Calculated properties

- 2H-WSe2 (P63/mmc) with Te on 2.08% of the Se sites (6.7×10²⁰ cm⁻³), bulk layered crystal, periodic array of neutral dopants, at the undoped r2SCAN+rVV10 lattice, site symmetry 3m: r2SCAN+rVV10 (remark: not checked against measurements) average first-shell distance around tellurium 2.702 Å, displacement Δr of Te relative to the host lattice site 0.21 Å, mean bond distance between the atom to be replaced and its first neighbours in the perfect host crystal 2.533 Å
- Fd-3m diamond doped to a level of 1.4×10²¹/cm³ by replacing 0.781% of its C with Te, periodically repeated neutral impurity with 3m point symmetry, at the pure host's r2SCAN lattice constants: DFT (r2SCAN) (remark: not checked against measurements; another form is close in energy, and other methods may prefer it) average first-shell distance around tellurium 1.915 Å, shortest Te nearest-neighbor distance 1.902 Å, longest Te nearest-neighbor bond length 1.955 Å, displacement Δr of Te relative to the host lattice site 0.24 Å, mean bond distance between the atom to be replaced and its first neighbours in the perfect host crystal 1.541 Å, calculated bandgap shift caused solely by the dopants' lattice strain -0.062 eV